DFT results

TiMo₂Ga₂ (P4/mbm, tetragonal), (100) face, slab thickness = 13.3 Å
functional: PBEsol
surface energy σ: 2.8 J/m²

Sc₅CN₄ (I4/m, tetragonal), (001) face, slab thickness = 9.0 Å
functional: r2SCAN
surface energy σ: 1.4 J/m²